DFT results

DFT-r2SCAN gives Ga5Ni2Pt2Ru in P4mm (lattice parameters set to RuPt2Ni2Al5 values) a density of states within about 0.2 eV of the Fermi level of 0.341 states/eV per atom.

PET-OMat-S (machine-learned potential) predicts that ScNaSe2 in P3m1 has a volume of 25.9 Å³ per atom.

AM05 predicts that ZrAl2CaO6 in P4/mmm has a hole mass (harmonic mean over directions) of 0.768 m_e.

DFT-r2SCAN predicts that ZrYGe in I4/mmm has a density of states within about 0.2 eV of the Fermi level of 1.066 states/eV per atom.

DFT-r2SCAN gives Br in C2/m (remark: doubtful) a hole mass (harmonic mean over directions) of 0.549 m_e.

DFT-HSE06 predicts that NbMnIn in P63/mmc has a net magnetic moment of 0.87 μB per atom.

DFT-PBEsol gives SrCoPdO6 in P-31m (-2% uniaxial strain along [0001]) a largest spin moment on one atom of 1.137 μB and a uniaxial stress, positive in tension of -1.525 GPa.

SevenNet-l3i5 (machine-learned potential) predicts that NaMg5 in P6/mmm has a formation energy of 0.09 eV per atom.

DFT-PBEsol predicts that CrNbCN in P4/mmm has a volume of 9.9 Å³ per atom.

DFT-HSE06 gives Al4CoHf2 in Cm (lattice parameters set to Ti2CoAl4 values) a theoretical band gap of 0.00 eV.

MACE-MPA-0 (machine-learned potential) gives Ga4Ru5Mn in P4/mmm (lattice parameters set to MnCo5Ga4 values) a shear modulus (Hill average) of 155.2 GPa, a Young's modulus (Hill average) of 412.2 GPa, an elastic constant C11 of 540.2 GPa, an elastic constant C12 of 324.3 GPa, an elastic constant C13 of 322.6 GPa and an elastic constant C33 of 575.2 GPa.

DFT-PBEsol predicts that HgAsSb in P3m1 (under biaxial strain of +2% in the (0001) plane) (remark: doubtful) has an energy relative to the unstrained cell of 4.106 meV/atom.

DFT-r2SCAN predicts that MoReP2 in P63/mmc has a volume of 14.2 Å³ per atom.

DFT-PBEsol predicts that NiPt2Ti3Si3 in P3m1 (ε_[11-20] = +2%, uniaxial) (remark: doubtful) has a hole mass (harmonic mean over directions) of 1.517 m_e.

DD-PBE0 predicts that C7H8S in P21 has a theoretical band gap of 6.29 eV.

MACE-MPA-0 (machine-learned potential) gives Al6Ba4O12S in I-43m a lowest optical phonon at the zone centre (negative if imaginary) of 67.90 cm⁻¹.